Calculated properties

Calculations on SrFeF<sub>5</sub> (#15) with r2SCAN+U yield a b-axis hole effective mass of 3.0 m0.